Simulation summary

[r²SCAN-D4//ωB97X-D3(BJ)] gas-phase Cr(CO)5(PF3) fragmentation yielding Cr(CO)4(PF3) and CO (remark: not checked against measurements): bond dissociation energy at 0 K = 2.00 eV
[B2GP-PLYP-D3(BJ)//ωB97X-D3(BJ)] gas-phase dissociation CrO2(NEtMe)2 → CrO(NEtMe)2 + O (remark: not checked against measurements; the double hybrid and the other functionals disagree; spin-contaminated): bond dissociation energy at 0 K = 6.76 eV
[r²SCAN-D4//ωB97X-D3(BJ)] gas-phase dissociation LaCl3(PMe3) → LaCl3 + PMe3 (remark: not checked against measurements): bond dissociation energy at 0 K = 1.26 eV
[CCSD(T)//ωB97X-D3(BJ)] gas-phase dissociation GaMe2(NMe3) → GaMe(NMe3) + CH3 (remark: not checked against measurements): bond dissociation energy at 0 K = 1.71 eV
[B2GP-PLYP-D3(BJ)//ωB97X-D3(BJ)] gas-phase dissociation MnCp(CO)2(OH2) → MnCp(CO)(OH2) + CO (remark: not checked against measurements; a ground state's spin is unsure; spin-contaminated): bond dissociation energy at 0 K = 2.59 eV
[PBE0-D3(BJ)//ωB97X-D3(BJ)] gas-phase dissociation Cu(nacnac)(OH2) → Cu(OH2) + nacnac, nacnac: N,N'-dimethyl-2,4-pentanediiminato (remark: not checked against measurements): bond dissociation energy at 0 K = 3.52 eV
[ωB97M-V//ωB97X-D3(BJ)] gas-phase dissociation GaCp3 → GaCp2 + Cp (remark: not checked against measurements): bond dissociation energy at 0 K = 2.52 eV
[CCSD(T)//ωB97X-D3(BJ)] the gas-phase dissociation Hf(NMe2)(OH)3 → Hf(OH)3 + NMe2 (remark: not checked against measurements): bond dissociation energy at 0 K = 3.99 eV
[CCSD(T)//ωB97X-D3(BJ)] gas-phase dissociation Sn(OMe)4 → Sn(OMe)3 + OCH3 (remark: not checked against measurements): bond dissociation energy at 0 K = 3.27 eV
[PBE0-D3(BJ)//ωB97X-D3(BJ)] the gas-phase dissociation Cu(acac)(C2Me2) → Cu(acac) + MeC≡CMe, C2Me2: 2-butyne, acac: acetylacetonato (remark: not checked against measurements): bond dissociation energy at 0 K = 1.69 eV
[PBE0-D3(BJ)//ωB97X-D3(BJ)] gas-phase dissociation MgCp2(NH3) → MgCp2 + NH3 (remark: not checked against measurements): bond dissociation energy at 0 K = 0.36 eV
[PBE0-D3(BJ)//ωB97X-D3(BJ)] gas-phase dissociation La(OH)(OiPr)2 → La(OH)(OiPr) + OiPr (remark: not checked against measurements): bond dissociation energy at 0 K = 4.50 eV
[CCSD(T)//ωB97X-D3(BJ)] gas-phase dissociation Zr(vinyl)4 → Zr(vinyl)3 + C2H3 (remark: not checked against measurements): bond dissociation energy at 0 K = 3.27 eV
[ωB97M-V//ωB97X-D3(BJ)] gas-phase dissociation IrCp(vtms) → Ir(vtms) + Cp, vtms: vinyltrimethylsilane (remark: not checked against measurements): bond dissociation energy at 0 K = 4.26 eV
[B2GP-PLYP-D3(BJ)//ωB97X-D3(BJ)] the gas-phase dissociation BCl2(hfac) → BCl(hfac) + Cl, hfac: hexafluoroacetylacetonato (remark: not checked against measurements): bond dissociation energy at 0 K = 2.61 eV
[r²SCAN-D4//ωB97X-D3(BJ)] gas-phase dissociation P(NEtMe)2(OH) → P(NEtMe)(OH) + NEtMe (remark: not checked against measurements): bond dissociation energy at 0 K = 2.71 eV
[r²SCAN-D4//ωB97X-D3(BJ)] gas-phase dissociation BMe2(NiPr2) → BMe(NiPr2) + CH3 (remark: not checked against measurements): bond dissociation energy at 0 K = 3.84 eV
[B2GP-PLYP-D3(BJ)//ωB97X-D3(BJ)] gas-phase dissociation LaCp2H → LaCpH + Cp (remark: not checked against measurements): bond dissociation energy at 0 K = 4.55 eV
[PBE0-D3(BJ)//ωB97X-D3(BJ)] the gas-phase dissociation W(CO)4(NMe3) → W(CO)3(NMe3) + CO (remark: not checked against measurements): bond dissociation energy at 0 K = 1.93 eV
[B2GP-PLYP-D3(BJ)//ωB97X-D3(BJ)] gas-phase dissociation La(OH)(OEt)2 → La(OH)(OEt) + OEt (remark: not checked against measurements; a structure keeps a stray imaginary mode): bond dissociation energy at 0 K = 4.61 eV
[PBE0-D3(BJ)//ωB97X-D3(BJ)] the gas-phase dissociation TeH(hmds) → Te(hmds) + H, hmds: bis(trimethylsilyl)amido (remark: not checked against measurements): bond dissociation energy at 0 K = 2.49 eV
[r²SCAN-D4//ωB97X-D3(BJ)] the gas-phase dissociation MgCp(SiMe3) → Mg(SiMe3) + Cp (remark: not checked against measurements): bond dissociation energy at 0 K = 3.48 eV
[PBE0-D3(BJ)//ωB97X-D3(BJ)] gas-phase dissociation Y(NH2)(NEtMe)2 → Y(NH2)(NEtMe) + NEtMe (remark: not checked against measurements): bond dissociation energy at 0 K = 3.38 eV
[ωB97M-V//ωB97X-D3(BJ)] the gas-phase dissociation La(NMe2)2(OH) → La(NMe2)2 + OH (remark: not checked against measurements): bond dissociation energy at 0 K = 5.28 eV